LAK on r2SCAN geometries predicts that a Zn atom (bonded to 4 O; 2.47 Å from the defect) at interstitial H (charge +1; as a hydroxyl; nearest metals Zn at 2.5 Å, Zn at 2.5 Å, Zn at 2.5 Å, Zn at 2.6 Å and Zn at 2.7 Å) in amorphous oxide of In and Zn in the atomic ratio 1:3 (remark: such values missed their lab check; a learned potential made the glass) has a nuclear quadrupole coupling constant C_Q of ⁶⁷Zn of -11.7 MHz. r2SCAN+rVV10 predicts that coherently strained Pb on Nb(100) (3 monolayers) has a vacuum level relative to the Fermi level of 3.86 eV, a d$_{min}$ between first-ML atoms and substrate Nb of 3.05 Å, a QTAIM (Bader) charge per atom of the first layer of -0.34 e and an abs(μ$_{spin}$) per atom (Hirshfeld, top layer) of 0.00 μB. r2SCAN+rVV10 gives an inhibitor layer of trimethylamine (bound by NMe3 → C3H8N* + ½ H2) on clean (111) surface of copper (1.48 nm² cell) (remark: this method missed its lab check on layers' densities and losses; this layer may not form) a stepwise reaction energy per added molecule for a coverage increase from 0 to 0.7 molecules/nm² of -0.06 eV, a stepwise reaction energy per added molecule for a coverage increase from 0.7 to 1.3 molecules/nm² of 0.02 eV and a stepwise reaction energy per added molecule for a coverage increase from 1.3 to 2 molecules/nm² of 0.06 eV. scalar-relativistic PBE0 gives the Te–Pb pair (neutral atoms, isolated) (lowest electronic state found, head-on collision, by centre-of-mass energy) (remark: not checked against measurements) a distance of closest approach r$_{0}$ at E = 300 eV of 1.049 Å, a distance of closest approach r$_{0}$ at E = 1000 eV of 0.786 Å and a distance of closest approach r$_{0}$ at E = 3000 eV of 0.576 Å. HISS predicts that O-site vacancy in amorphous quaternary In–Ga–Zn–O, In:Ga:Zn = 4:2:3 (168-atom sample no. 2) (remark: a learned potential made the glass; not checked against measurements) has a long-range migration enthalpy E$_{m}$ from the ground-state site, q = +2 of 1.61 eV. HSE06 on r2SCAN+rVV10 geometries gives o-ZrO$_{2}$ (Pca21) with Ce on 12.5% of cation sites in a clustered arrangement (stress-free, Zr28Ce4O64 cell, uniform polarization reversal through the tetragonal structure) (remark: not checked against measurements) a polarisation switching barrier of 22.3 meV per formula unit. r2SCAN gives t-phase Hf$_{0.5}$Zr$_{0.5}$O$_{2}$ (space group P42/nmc) with 6.25 cation% Ge (clamped to the polar phase's (111) plane at +2% biaxial strain, in its own lowest orientation, one quasi-random Hf15Zr15Ge2O64 cell) (remark: not checked against measurements; the tetragonal cell is distorted, and is tetragonal only on average) an average high-frequency dielectric constant ε$_{∞}$ of 4.79. PBEsol ΔSCF on r2SCAN+rVV10 geometries gives a surface Si atom (bonded to 4 Ni and Si, and to Si of the adsorbate; 0.2 Å above the adsorbate-free surface's top heavy atom; one of 2 alike) beside reacted SiF2 (split into FSi (on Ni and Si) and F (on Si)) on bare, unpassivated NiSi(010) (space group No. 62, Pnma setting, b shortest) (coverage 0.89 per nm²) (remark: its lab check passed, but had no case like this; the thin slab distorts; the surface is metastable, as it has a lower form; other products may be lower) an E$_{B}$(Si 2p3/2) (E$_{F}$ = 0, calibrated to one experimental line) of 99.20 eV and a ΔE$_{B}$(Si 2p3/2) relative to the substrate line of -0.57 eV. r2SCAN-D4//ωB97X-D3(BJ) gives gaseous Ti(NEtMe)3⁻ (triplet, anion of: tris(ethylmethylamido)titanium) (remark: the singlet is spin-contaminated, so the true gap is probably about twice this) a S–T gap E$_{singlet}$ − E$_{triplet}$ (without ZPVE) of 0.15 eV. HSE06 on r2SCAN geometries predicts that an O atom (bonded to 1 In, 1 Ga and 1 Zn; 3.20 Å from the defect) at interstitial H (charge -1; as a hydroxyl; nearest metals Ga at 2.4 Å, Ga at 2.4 Å, In at 2.6 Å, In at 2.6 Å and Ga at 3.0 Å) in a-InGaZnO (In:Ga:Zn = 1:3:2) (remark: such values missed their lab check; a learned potential made the glass; it may ionize in a larger cell; metals trap two of the electrons, and in HSE06 such forms are almost never as stable as charge +1) has a NQCC C_Q for ¹⁷O of 5.13 MHz. PBEsol on r2SCAN geometries gives Hf on Nb's site at the top of the slip by 1/2[1-11] on (110) in cubic Nb in Im$\bar{3}$m (remark: not checked against measurements) an E$_{seg}$ at the site nearest the fault plane, negative for binding of -0.202 eV. rev-vdW-DF2 gives AlBr adsorbed on Al-terminated Al3Ta(110) (remark: this method missed its lab check on binding energies; the surface itself rearranges; some starts fell apart, so it may be short-lived) a harmonic-oscillator adsorption free energy at 10 Pa, 200 °C of -0.34 eV, a harmonic-oscillator adsorption free energy at 10 Pa, 300 °C of -0.09 eV and a harmonic-oscillator adsorption free energy at 10 Pa, 400 °C of 0.15 eV. HSE06 (partly with r2SCAN force constants) + T-matrix and Boltzmann transport predicts that interstitial H (H$_{\mathrm{i}}$) in m-HfO$_{2}$ (charge +1, no free-carrier scattering, 1e20 defects/cm³, averaged over directions) (remark: the same calculation in r2SCAN missed its lab check on dopants that give free carriers; the defect's scattering is probably a little low; the host's anharmonic force constants fit less well than usual) has a phonon thermal conductivity k$_{ph}$ at 300 K for a Casimir length of 20 nm of 5.17 W m⁻¹ K⁻¹, a phonon thermal conductivity k$_{ph}$ at 300 K for a Casimir length of 100 nm of 8.03 W m⁻¹ K⁻¹ and a phonon thermal conductivity k$_{ph}$ at 300 K for a Casimir length of 1000 nm of 11.2 W m⁻¹ K⁻¹. r2SCAN predicts that an O atom (bonded to 1 In, 1 Ga and 1 Zn; 2.60 Å from the defect) at an O vacancy (charge +2; the missing O was bonded to 1 In and 2 Ga; nearest metals Ga at 2.6 Å, In at 2.7 Å, Ga at 2.8 Å, Zn at 3.3 Å and Ga at 3.3 Å) in a-InGaZnO (In:Ga:Zn = 2:1:2) (remark: such values missed their lab check; a learned potential made the glass) has a NQCC C_Q for ¹⁷O of 4.66 MHz and an asymmetry η$_{Q}$ of the quadrupole coupling tensor of 0.42. r2SCAN+rVV10 gives Si2Cl6 adsorbed on bare MgO(100) (coverage 0.71 per nm², intact) (remark: a bond of the surface opens) a surface deformation energy of 1.54 eV, a deformation energy of the adsorbate of 3.42 eV, an E$_{int}$ between the deformed adsorbate and surface of -6.75 eV and an E$_{c}$^nl contribution to E$_{ads}$ of -0.59 eV. r2SCAN on HSE06 geometries gives interstitial H (H$_{\mathrm{i}}$) in sapphire (Al$_{2}$O$_{3}$) (charge 0, spin 1/2, about S6 symmetry, nucleus: O with 4 Al at 1.86 to 1.97 Å, 4.64 Å from the atom with the most spin, mean of 6 alike) (remark: this charge is never the stable one; in a test radical the isotropic part was over 25% off the all-electron value) a ¹⁷O Fermi contact term of -1.75 MHz and an A$_{dip}$(¹⁷O) (A∥ = A$_{iso}$ + 2A_dip) of -0.33 MHz. r2SCAN predicts that (Ca, Zr)-codoped w-AlN with Ca on 25% and Zr on 25% of cation sites (stress-free, one quasi-random Al24Ca12Zr12N48 cell) has a low-frequency dielectric constant for E ⊥ c, clamped cell of 11.29 and a static k value along c at fixed strain of 15.71. r2SCAN+rVV10 gives the reaction SiMe3(NMe2) → C5H14NSi* + H* (by C-H scission; SiMe3(NMe2) = (dimethylamino)trimethylsilane) on Co(0001) with 1 ML of H in fcc hollow sites (0.84 nm² cell) (remark: this method missed its lab check on barriers) an activation barrier relative to the adsorbed state of 1.98 eV and a transition-state energy referenced to the reactants at infinite separation of 1.34 eV. RPBE//r2SCAN+rVV10 predicts that the reaction Sc* + 3 F* + 2 Hacac(g) → Sc vacancy + ScF(acac)2(g) + 2 HF(g) at a top Sc atom (originally bonded to 6 F) on sixfold-coordinated site on ScF$_{3}$(100) (1.62 nm² cell) (remark: r2SCAN+rVV10 missed its lab check on which materials etch; includes a rearrangement of the surface; the vacancy's form may be peculiar to r2SCAN+rVV10) has an overall reaction energy per removed atom of 3.54 eV. PBE0-D3(BJ)//ωB97X-D3(BJ) predicts that the precursor complex in the gas-phase ligand metathesis of NbI$_{5}$ with AlH(CH$_{3}$)$_{2}$ giving NbHI$_{4}$ and Al(CH$_{3}$)$_{2}$I (singlet) (remark: not checked against measurements) has a ΔH_298 with respect to the isolated reactants of -37.3 kJ mol⁻¹. HSE06 (partly with r2SCAN force constants) + T-matrix and Boltzmann transport gives a substitutional S impurity (S$_{\mathrm{C}}$) in cubic C in Fd$\bar{3}$m (charge +2, no free-carrier scattering, 1e20 defects/cm³) (remark: the same calculation in r2SCAN missed its lab check on dopants that give free carriers; from a small supercell, whose images affect the defect strongly) a relative lowering of the 300 K lattice thermal conductivity of 58 % and a thermal resistivity increment ΔW (300 K) of 0.54 m K/kW. r2SCAN gives the •Ge≡O3 defect near the GeO$_{2}$/Ge(001) interface (3.6 Å into the amorphous GeO2 from interface 2) (remark: one site in one model; one charge is only metastable; not converged with the cell's size; the same calculation in HSE06 missed its lab check) a defect level (+1/0) above E$_{V}$ of germanium of -0.16 eV. rev-vdW-DF2 gives the reaction of Ir(CH$_{2}$CHCH$_{2}$)* with O* forming Ir* and CH$_{2}$CH(CH$_{2}$)O* on Ir(211) (remark: this method missed its lab check; the saddle is only one stage's, and another may be higher; DFT didn't follow the whole path) an activation barrier from reactants adsorbed at infinite separation of 2.46 eV. HSE06-D3(BJ)//r2SCAN+rVV10 gives the ligand transfer F* + SiCl2(CH3)2 → Cl* + SiFCl(CH3)2, which hands Cl to a top Y atom (originally bonded to 8 F) on YF$_{3}$ (010) (1.66 nm² cell) (remark: not checked against measurements) an adsorption energy of the reactant in the initial state, negative when bound of -0.64 eV, an overall reaction energy, separated reactants to separated products of -0.37 eV, a reaction energy to the adsorbed products, referenced to the separated reactants, excluding desorption of -1.10 eV and an energy to desorb the gaseous product of 0.73 eV. RPBE predicts that an O vacancy near the interface of amorphous SiO2 on amorphous InGaZnO4 (model 2) (0.5 Å into the amorphous InGaZnO4 from interface 2, total charge 0, reaction: among the atoms of the O vacancy + H2, a step that breaks In-Si, Zn-O and H-H and forms In-O, In-O, In-O, In-H, Zn-O, Zn-O and Si-H) (remark: one path at one site in one model; a more direct path may be much lower; not checked against measurements) has an E$_{TS}$ − E(site⁰) − E(H$_{2}$, gas) of 2.00 eV. r2SCAN+rVV10 predicts that the removal of one surface atom as GaCl3(g) on originally adsorbate-free amorphous InGaZnO$_{4}$ following oxygen-to-chlorine exchange (3.4 O removed per nm², 2 Cl added per O removed) (1.16 nm² cell) (remark: not checked against measurements; a rebuilt layer, which a real surface needn't reach; an upper bound; one patch of a glass that a learned potential made) has an energy cost of removal at the easiest site found, with any ligands abstracted from the surface of 3.27 eV. RPBE ΔSCF on r2SCAN+rVV10 geometries gives a C atom (bonded to H and 2 C, and to W of the surface) of intact adsorbed Ru(EtCp)2 on pristine tungsten (110) substrate (coverage 0.88 per nm²) (remark: not checked against measurements; partly dissociated, with a bond stretched by over 18%) a C 1s core-level shift (CLS), vacuum-aligned by adding the adsorbate-free surface's work function, referenced to C bonded to H, 2 C and Ru in an isolated Ru(EtCp)2 molecule (heavy-neighbour distances 1.43, 1.43 and 2.18 Å) of -1.16 eV. ωB97M-V//ωB97X-D3(BJ) gives dissociative electron ionisation of isolated GeOI$_{2}$ to GeOI⁺ + I + 2e⁻ (cation rearranged) (remark: not checked against measurements) a 0 K thermochemical threshold energy of 9.93 eV. r2SCAN ΔSCF on r2SCAN+rVV10 geometries gives a Cl atom (bonded to As; one of 3 alike) of gaseous arsenic trichloride (AsCl3) (isolated molecule) (remark: its lab check passed, but lacked some of these elements) a Cl 2p3/2 XPS binding energy on the vacuum scale with single-line experimental calibration of 206.03 eV, an E$_{B}$(Cl 2p3/2) − E$_{B}$(Cl 2p3/2, Cl bonded to H in HCl gas) of -1.36 eV, an initial-state contribution to the Cl 2p3/2 core-level shift relative to Cl bonded to H in gas-phase HCl of 0.24 eV and a Cl 2p3/2 BE shift due to final-state effects, referenced to Cl bound to H in HCl vapor of -1.60 eV. DD-PBE0 on HSE06 geometries predicts that a carbon–silicon divacancy (V$_{\mathrm{C}}$–V$_{\mathrm{Si}}$) in 4H-CSi in P6$_{3}$mc (4H polytype, charge -1, spin 1/2, on the quasi-cubic site of C and the quasi-cubic site of Si, about Cs symmetry, nucleus: C with 4 Si at 1.88 to 1.90 Å, 2.93 Å from the atom with the most spin, mean of 2 alike) has an isotropic ¹³C hyperfine coupling constant of 12.9 MHz, an anisotropic ¹³C HFC A$_{aniso}$ (A∥ = A$_{iso}$ + 2A_aniso) of 4.33 MHz and a Voronoi atomic spin population ρ of 0.038 electrons. ωB97M-V//ωB97X-D3(BJ) predicts that the gas-phase dissociation InMe2(hfac)⁺ → InMe(hfac) + CH3⁺ (hfac: hexafluoroacetylacetonato) (remark: not checked against measurements) has a D(0 K) of 3.73 eV. HSE06 (partly with r2SCAN force constants) + T-matrix and Boltzmann transport gives C at the B position (C$_{\mathrm{B}}$) in zincblende BP (neutral, 1 unpaired electron) (remark: the same calculation in r2SCAN missed its lab check; leaves out scattering by the defect's spin or reorientation; from a small supercell, whose images affect the defect strongly) a phonon thermal conductivity at 300 K and a defect density of 1 × 10¹⁷ cm⁻³ of 536 W m⁻¹ K⁻¹, a κ$_{ph}$ (T = 300 K, n$_{def}$ = 1 × 10¹⁸ cm⁻³) of 535 W m⁻¹ K⁻¹, a phonon thermal conductivity at 300 K and a defect density of 1 × 10¹⁹ cm⁻³ of 526 W m⁻¹ K⁻¹, a lattice thermal conductivity (LTC) with 1 × 10^20 defects/cm^3 at T = 300 K of 456 W m⁻¹ K⁻¹ and a k$_{L}$ (300 K, defect conc. 1e21 cm⁻³) of 247 W m⁻¹ K⁻¹.